Hf<sub>2</sub>Ga<sub>3</sub>C<sub>4</sub> in P6<sub>3</sub>/mmc by DFT-r2SCAN -> bulk elastic modulus 190 GPa
MgGeP<sub>2</sub> in I-42d by DFT-HSE06 -> calculated smallest direct band-gap energy E<sub>g</sub>,dir 2.11 eV; vs experimental value: MgGeP2 (sphalerite, F-43m): band gap 2.0 eV
Zn<sub>2</sub>Sn<sub>2</sub>As<sub>3</sub>P in C2 by DFT-HSE06 -> calculated smallest direct band-gap energy E<sub>g</sub>,dir 0.98 eV, calculated energy gap including spin-orbit interaction 0.89 eV
olivine-type Ca<sub>2</sub>SiS<sub>4</sub> by r²SCAN+U ΔSCF, scaled to measurement -> estimated position of the lowest-energy 4f–5d absorption of trivalent cerium 2.62 eV